Computed values

formula	symmetry	method	remark	highest optical phonon frequency at Γ [cm⁻¹]
Ge₂Ir₂MgY	P3̄m1, #164	SevenNet-0 (machine-learned potential)	without LO-TO splitting	272